DFT results

## EuF7Zr in P21
DFT (r2SCAN) results
number of electrons in occupied 2p states per F atom: 5.5
F 2p-band center vs. VBM (occupied states): -2.62 eV

## Au2In2Y in Pmmn
DFT (r2SCAN) results
number of electrons in occupied 4d states per Y atom: 2.1
DOS-weighted average of E − E_F over occupied Y 4d states: -2.93 eV
number of electrons in occupied 5d states per Au atom: 9.6
DOS-weighted average of E − E_F over occupied Au 5d states: -5.21 eV
number of electrons in occupied 5s states per In atom: 1.2
DOS-weighted average of E − E_F over occupied In 5s states: -5.80 eV

## Ba2AgSn in Fm-3m
DFT (r2SCAN) results
number of electrons in occupied 5p states per Ba atom: 6.0
DOS-weighted average of E − E_F over occupied Ba 5p states: -13.68 eV
number of electrons in occupied 4d states per Ag atom: 9.9
DOS-weighted average of E − E_F over occupied Ag 4d states: -4.19 eV
number of electrons in occupied 5s states per Sn atom: 1.7
DOS-weighted average of E − E_F over occupied Sn 5s states: -6.29 eV

## BIrRu2Y in P4/mmm
DFT (r2SCAN) results
number of electrons in occupied 4d states per Y atom: 2.1
DOS-weighted average of E − E_F over occupied Y 4d states: -2.25 eV
number of electrons in occupied 4d states per Ru atom: 7.3
DOS-weighted average of E − E_F over occupied Ru 4d states: -2.03 eV
number of electrons in occupied 5d states per Ir atom: 7.9
DOS-weighted average of E − E_F over occupied Ir 5d states: -2.83 eV

## NASICON-type O12P3Ti2Tl
DFT (r2SCAN) results
number of electrons in occupied 6s states per Tl atom: 2.0
Tl 6s-band center vs. VBM (occupied states): -1.80 eV
number of electrons in occupied 6p states per Tl atom: 0.4
Tl 6p-band center vs. VBM (occupied states): -3.14 eV
number of electrons in occupied 3d states per Ti atom: 1.9
Ti 3d-band center vs. VBM (occupied states): -4.07 eV

## cadmium diarsenide (CdAs2) in Pna21
r2SCAN+rVV10 results
number of electrons in occupied 4d states per Cd atom: 10
Cd 4d-band center vs. VBM (occupied states): -8.33 eV
number of electrons in occupied 4s states per As atom: 1.7
As 4s-band center vs. VBM (occupied states): -10.65 eV
number of electrons in occupied 4p states per As atom: 3.7
As 4p-band center vs. VBM (occupied states): -2.72 eV

## AsCuO4 in C2/c
DFT (r2SCAN) results
number of electrons in occupied 2p states per O atom: 4.9
O 2p-band center vs. VBM (occupied states): -2.64 eV

## Ba3Se8Ta2 in P2
r2SCAN+rVV10 results
number of electrons in occupied 5p states per Ba atom: 6.0
Ba 5p-band center vs. VBM (occupied states): -13.07 eV
number of electrons in occupied 5d states per Ta atom: 3.7
number of electrons in occupied 4p states per Se atom: 4.8
Se 4p-band center vs. VBM (occupied states): -2.44 eV

## CoLa6Mg2N in I4/m
DFT (r2SCAN) results
number of electrons in occupied 2p states per N atom: 3.9
DOS-weighted average of E − E_F over occupied N 2p states: -3.26 eV

## Ta10TeSe3 in P4mm
r2SCAN+rVV10 results
number of electrons in occupied 4p states per Se atom: 4.4
DOS-weighted average of E − E_F over occupied Se 4p states: -4.99 eV

## CEu2O7Si in P-1
DFT (r2SCAN) results
number of electrons in occupied 2p states per C atom: 1.4
C 2p-band center vs. VBM (occupied states): -6.23 eV
number of electrons in occupied 2p states per O atom: 4.9
O 2p-band center vs. VBM (occupied states): -2.77 eV

## La2MgZn2 in Cmmm
DFT (r2SCAN) results
number of electrons in occupied 5d states per La atom: 2.8
DOS-weighted average of E − E_F over occupied La 5d states: -1.40 eV
number of electrons in occupied 4f states per La atom: 0.1
DOS-weighted average of E − E_F over occupied La 4f states: -0.91 eV
number of electrons in occupied 3d states per Zn atom: 9.9
DOS-weighted average of E − E_F over occupied Zn 3d states: -7.29 eV